{"compound": "the gas-phase protolysis AlCl3 + HCOOH → Al(HCOO)Cl2 + HCl", "method": "transition-state theory with Eckart tunneling on CCSD(T)//ωB97X-D3(BJ)", "remark": "the same calculation in ωB97M-V missed its lab check on rates; overstated, as the saddle lies below the reactants", "log10(k_∞/cm³ molecule⁻¹ s⁻¹) at 100 °C": -10.7, "log10(k_∞/cm³ molecule⁻¹ s⁻¹) at 200 °C": -11.3, "log10(k_∞/cm³ molecule⁻¹ s⁻¹) at 300 °C": -11.7, "log10(k_∞/cm³ molecule⁻¹ s⁻¹) at 400 °C": -11.9}
{"compound": "gas-phase protolysis MoO2Cl2 + CH3CH(CH3)OH → MoO2(CH3CH(CH3)O)Cl + HCl", "method": "transition-state theory with Eckart tunneling on r2SCAN-D4//ωB97X-D3(BJ)", "remark": "the same calculation in ωB97M-V missed its lab check on rates", "log10(k_∞/cm³ molecule⁻¹ s⁻¹) at 100 °C": -16.6, "log10(k_∞/cm³ molecule⁻¹ s⁻¹) at 200 °C": -16.3, "log10(k_∞/cm³ molecule⁻¹ s⁻¹) at 300 °C": -16.2, "log10(k_∞/cm³ molecule⁻¹ s⁻¹) at 400 °C": -16.0}
{"compound": "metathesis reaction BCl₃ + BH₃ → BHCl₂ + BH₂Cl in the gas phase", "method": "transition-state theory with Eckart tunneling on CCSD(T)//ωB97X-D3(BJ)", "remark": "not checked against measurements; overstated, as the saddle lies below the reactants", "log10(k_∞/cm³ molecule⁻¹ s⁻¹) at 100 °C": -12.9, "log10(k_∞/cm³ molecule⁻¹ s⁻¹) at 200 °C": -12.9, "log10(k_∞/cm³ molecule⁻¹ s⁻¹) at 300 °C": -12.8, "log10(k_∞/cm³ molecule⁻¹ s⁻¹) at 400 °C": -12.8}
{"compound": "gas-phase ligand exchange Cu(iPr-amd) + Al(CH3)2Cl → CuCl + Al(iPr-amd)(CH3)2", "system": "iPr-amd: N,N'-diisopropylacetamidinate", "method": "transition-state theory with Eckart tunneling on ωB97M-V//ωB97X-D3(BJ)", "remark": "not checked against measurements; in ωB97M-V at 300 °C it's limited by collisions, so only an upper bound; overstated, as the saddle lies below the reactants; the pair may be trapped as a complex", "log10(k_∞/cm³ molecule⁻¹ s⁻¹) at 100 °C": -9.6, "log10(k_∞/cm³ molecule⁻¹ s⁻¹) at 200 °C": -9.5, "log10(k_∞/cm³ molecule⁻¹ s⁻¹) at 300 °C": -9.5, "log10(k_∞/cm³ molecule⁻¹ s⁻¹) at 400 °C": -9.4}